DFT results

According to ωB97M-V/SMD//B3LYP-D4, scission of the Hf–O linkage in Hf(OH)3–OY(OH)2(H2O) (cluster representing doped or mixed HfO2) by the HF2⁻ anion in water (3 additional explicit H₂O, etchant at 1 mol L⁻¹, path starting with binding of the new group at the metal center) (remark: this method missed its lab check; the metal has fewer neighbors than in many solids, so may react far more easily than its film; the metal may hold too few waters; ωB97M-V's barriers on metals are below measured ones; forms with a further bridge, which can be much lower, were left out) has a Gibbs energy barrier at 25 °C (largest rise from the reactants or any minimum reached first) of 70.0 kJ/mol and a log10 of the Eyring rate per bond in s⁻¹ (25 °C, 1 mol/L of etchant) of 0.5.